First-principles data

## wurtzite GaN, Mn-vacancy pair (Mn_Ga–V_Ga), charge +2, spin 5/2, about Cs symmetry, nucleus: Ga with 4 N at 1.93 to 1.95 Å, 5.17 Å from the atom with the most spin
PBEsol on HSE06 geometries results
remark: a state with opposed spins is lower; the ground state is unsure; not a gapped ground state in this method; the isotropic part lacks core polarization
A_iso(⁶⁹Ga): -18.1 MHz
Ga-69 dipolar hyperfine constant A_dip (A∥ = A_iso + 2A_dip): 0.43 MHz

## beta-Ga2O3 [C2/m], Mo on Ga's site, charge +2, spin 1/2, on the Ga site with 6 O at a mean 2.00 Å, about Cs symmetry, nucleus: Ga with 4 O at 1.81 to 1.89 Å, 3.37 Å from the atom with the most spin, mean of 2 alike
HSE06 results
remark: the isotropic part lacks core polarization
A_iso(⁶⁹Ga): 67.3 MHz
Ga-69 dipolar hyperfine constant A_dip (A∥ = A_iso + 2A_dip): 3.75 MHz